First-principles data

Crystal & Symmetry & Case & Functional & Remark & Result \\
\hline
BaMgSi & P4/nmm, tetragonal & r²SCAN geometry & HSE06 + Boltzmann transport with a constant relaxation time & the same calculation in r2SCAN missed its lab check on Hall coefficients for a constant mean free path; its Fermi surface is small, so slight doping could change this greatly; the mean Hall coefficient's sign depends on the scattering that is assumed; so anisotropic that a polycrystal's value can lie far from the mean & 295 K ordinary Hall coeff. (low field, B along a, − for electrons, + for holes) -39.0 ×10⁻¹⁰ m³/C; normal Hall coefficient at 295 K in a weak magnetic field parallel to c (negative for n-type conduction) -57.9 ×10⁻¹⁰ m³/C; orientationally averaged weak-field ordinary Hall coefficient at 295 K -45.3 ×10⁻¹⁰ m³/C \\
organosilicate glass (SiCOH) with CH2 as a quarter of its bridges (modelled as Si32C16O48H32) & - & one NO molecule, at one cell's bottleneck, centred 1.82 Å from the nearest atom of the undisturbed glass, closest contact O to H 2.21 Å & r²SCAN+rVV10 & not checked against measurements; the glass is a bond-switching model; the search can miss sites where the gas takes an electron or reacts & E$_{TS}$ − E$_{gas}$ for permeation (TS: highest point of the easiest path through the glass, gas: free-gas reference state) 0.04 eV; bottleneck energy of the easiest diffusion path through the glass, relative to the most stable site 0.32 eV; zero-point energy (ZPE) correction to the energy barrier for permeation 0.03 eV \\
amorphous HfO$_{2}$ with 6.7 OH per 100 Å² of surface & - & reaction [CH3O3S]* + Hf(NMe2)4 → NMe2* + [CH3O3S]Hf(NMe2)3* (Hf(NMe2)4 = tetrakis(dimethylamido)hafnium) at a full inhibitor layer of methanesulfonic acid (bound by MeSO3H + OH* → CH3SO3* + H2O; 4.2 per nm²), 10 Pa gas pressure, 1.19 nm² cell & transition-state theory on r²SCAN+rVV10 & not checked against measurements; from a constrained structure, not a true saddle; in the adsorbed product the ligand only bridges to the surface; one patch of a glass that a learned potential made; the constraint may raise the top; the product can fall back, so it assumes a further step that takes 1 s; with estimated vibrations & log₁₀ of the net reaction rate per surface site (s⁻¹) at 150 °C, side reactions ignored -30.3; log₁₀ of the net reaction rate per surface site (s⁻¹) at 250 °C, side reactions ignored -28.5; log₁₀ of the net reaction rate per surface site (s⁻¹) at 350 °C, side reactions ignored -27.3 \\
ethylenediamine-assisted Si–O hydrolysis step in the aqueous etching of SiO$_{2}$ (modeled by the Si(OH)$_{2}$F-OSiH$_{3}$ cluster) & - & plus 3 explicit H2O, etchant conc. 1 M, proceeding associatively on a path other than the lowest found & r²SCAN-D4/SMD//B3LYP-D4 & this method missed its lab check & Gibbs energy of activation at 25 °C taken as the largest increase from the reactants or any preceding minimum 47.6 kJ mol⁻¹ \\
the aqueous cleavage of the Si-N bond of Si(OH)2F-NHSiH3 (a cluster model of silicon nitride) by OH⁻ & - & 3 further explicit waters, etchant at 1 mol/L, associative path & ωB97M-V/SMD//B3LYP-D4 & this method missed its lab check & E$_{elec}$(RC) rel. to isolated reactants -95.7 kJ mol⁻¹; electronic energy of the first transition state (Si–O bond formation with 2 hydrogen transfers) with respect to the isolated reactants -50.2 kJ mol⁻¹; relative electronic energy of the first intermediate (adduct, separated reactants = 0) -109.0 kJ mol⁻¹; relative electronic energy of TS2 (H transfer, separated reactants as zero) -62.7 kJ mol⁻¹; electronic energy of the adduct intermediate IM2 with respect to the separated reactants -73.5 kJ mol⁻¹; electronic energy of the hydrogen-transfer transition state (TS3) referenced to the infinitely separated reactants -64.7 kJ mol⁻¹ \\
N$_{2}$/Si$_{0.5}$Ge$_{0.5}$(100) adsorption system, clean p(2×2) substrate with buckled dimers & - & intact molecule, surface coverage 0.82 nm^-2 & r²SCAN+rVV10 & one random arrangement of the alloy & E$_{def}$(surface) 0.12 eV; adsorbate deformation energy 0.02 eV; interaction term of the adsorption energy, with adsorbate and surface in their deformed geometries -0.37 eV; nonlocal dispersion contribution to the adsorption energy -0.11 eV; change in zero-point energy upon adsorption 0.05 eV; ω$_{max}$ of the adsorbate (harmonic) 2200 1/cm \\
beta-Si$_{3}$N$_{4}$ (0001) (clean surface) & - & C atom (bonded to 3 H and C; C-C 1.48 Å) of intact adsorbed acetylacetone (enol), adsorbed at a surface density of 0.67 × 10¹⁴ per cm² & r²SCAN ΔSCF on r²SCAN+rVV10 geometries & its lab check passed, but had no case like this; the surface is metastable, as it has a lower form; at best metastable, as a reacted form is lower & E$_{B}$(C 1s) (adsorbate-free surface E$_{vac}$ = 0, calibrated to one experimental line) 291.61 eV \\
zincite (ZnO) & - & tin–hydrogen defect pair (Sn$_{Zn}$–H$_{i}$), charge +1, Cs symmetry, local vibrational mode: the highest of 4, mainly a stretch of O-H & HSE06 at r²SCAN's lattice & - & ν$_{harm}$ 3639 1/cm \\